DFT results

Y$_4$IrTe$_3$ (space group Cmmm), Cmmm order by optB88-vdW -> mean density of states in a window of roughly ±0.4 eV centred on E$_F$ 0.644 states/eV per atom
Ti$_2$Cr$_2$AlC$_3$ MAX phase by r2SCAN meta-GGA -> mean density of states in a window of roughly ±0.4 eV centred on E$_F$ 0.406 states/eV per atom, spin polarisation in the vicinity of the Fermi level 27.23 %, maximum spin magnetic moment on a single atom 1.924 μB
ordered Ti$_2$MnRh$_2$AuAl$_{1.5}$Ga$_{0.5}$ (space group Fmm2) by HSE06 hybrid DFT -> mean density of states in a window of roughly ±0.4 eV centred on E$_F$ 0.262 states/eV per atom
Nb2CoIrCu8 (space group P-4m2), fixed Nb2CoIrNi8 cell by r2SCAN meta-GGA (remark: doubtful) -> mean density of states in a window of roughly ±0.4 eV centred on E$_F$ 0.390 states/eV per atom
CoNi7Si2Ge2 (space group Pm) by TM -> mean density of states in a window of roughly ±0.4 eV centred on E$_F$ 0.462 states/eV per atom
Y$_7$Ni$_2$TeSe (space group Imm2), +1% uniaxial strain along [001] by SOGGA (remark: doubtful: the average over energy may be far from the value at the Fermi level itself, and can even change the other way) -> mean density of states in a window of roughly ±0.4 eV centred on E$_F$ 0.929 states/eV per atom
Sr3Ru2O7 (space group I4/mmm), -1% biaxial strain in the (110) plane by r2SCAN meta-GGA -> mean density of states in a window of roughly ±0.4 eV centred on E$_F$ 0.248 states/eV per atom, spin polarisation in the vicinity of the Fermi level -81.77 %, maximum spin magnetic moment on a single atom 1.247 μB, strain energy 2.264 meV atom⁻¹, mean in-plane stress σ$_∥$ (positive = tensile) -2.869 GPa
FeCo3Pd (space group P-1), +1% uniaxial strain along [010] by r2SCAN meta-GGA -> mean density of states in a window of roughly ±0.4 eV centred on E$_F$ 0.793 states/eV per atom, spin polarisation in the vicinity of the Fermi level -68.63 %, maximum spin magnetic moment on a single atom 2.971 μB
Sc$_4$TeS$_2$ (space group Cmcm), +1.5% biaxial strain in the (010) plane by vdW-DF3-opt2 -> mean density of states in a window of roughly ±0.4 eV centred on E$_F$ 0.647 states/eV per atom
Ti7Mo6 (space group R-3m), +0.75% biaxial strain in the (0001) plane by OFR2 -> mean density of states in a window of roughly ±0.4 eV centred on E$_F$ 1.123 states/eV per atom
SrMg2Ir4Si4 (space group I-42m), -1% uniaxial strain along [100] by vdW-DF-cx -> mean density of states in a window of roughly ±0.4 eV centred on E$_F$ 0.380 states/eV per atom
V9Mo4 (space group R-3m) by HSE06 hybrid DFT -> mean density of states in a window of roughly ±0.4 eV centred on E$_F$ 0.581 states/eV per atom
Ti$_2$Nb$_2$WRu$_3$ (space group I4mm) by optB86b-vdW -> mean density of states in a window of roughly ±0.4 eV centred on E$_F$ 0.646 states/eV per atom
Ta$_6$NbWC$_4$N$_4$ (space group Fmm2) by GGA-PBEsol -> mean density of states in a window of roughly ±0.4 eV centred on E$_F$ 0.440 states/eV per atom
ordered Hf$_{0.5}$Ti$_{0.5}$CoB$_3$ (space group C2/m), at 2.5 GPa by r2SCAN meta-GGA -> mean density of states in a window of roughly ±0.4 eV centred on E$_F$ 0.226 states/eV per atom
ordered ScCo$_2$Sn$_{0.5}$Ge$_{0.5}$ (space group P4/nmm), on the lattice of Sc2Ir4SnGe by r2SCAN meta-GGA -> mean density of states in a window of roughly ±0.4 eV centred on E$_F$ 0.615 states/eV per atom, G$_{Hill}$ 52.17 GPa, aggregate Young's modulus Y (VRH) 127.6 GPa, c$_{11}$ 146.8 GPa, c$_{12}$ 70.12 GPa, c$_{13}$ 41.22 GPa